Calculated properties

With DFT-PBEsol, we obtain for KLiO8I2 [R-3m] (at 5 GPa) a unit-cell edge length a of 5.524 Å, a cell length c of 18.69 Å, a ρ_calc of 4.315 g/cm³ and a nearest-neighbor distance averaged over all atoms of 1.880 Å.

With AM05, we obtain for VCl [Fm-3m, #225] (remark: not the ground state) a density of states within about 0.2 eV of the Fermi energy of 1.377 states/eV per atom, a mean carrier speed at the Fermi energy of 2.881 10⁵ m/s, a degree of spin polarisation around EF of 75.18 %, a c11 of 94.00 GPa, a c12 of 6.07 GPa and a c44 of -20.79 GPa.

With LAK, we obtain for ordered Mg0.5Zn0.5SnO3 [R3, #146] ((0001)-plane biaxial strain: +3.6%) (remark: doubtful: it includes the strain energy of another functional's geometry) a strain energy per atom of 23.35 meV/atom.

With DFT-PBEsol, we obtain for Pt5InAl [P4/mmm, #123] a density of states within about 0.2 eV of the Fermi energy of 0.636 states/eV per atom.